baddeleyite-type HfO₂, (F_O + La_Hf) complex, charge -1, spin 1/2, on the O site with 3 Hf at a mean 2.08 Å, about C1 symmetry, nucleus: Hf with 7 O at 2.04 to 2.25 Å, 5.62 Å from the atom with the most spin by PBEsol on HSE06 geometries (remark: this charge is never the stable one) => atomic spin population (Voronoi partitioning) 0.014 electrons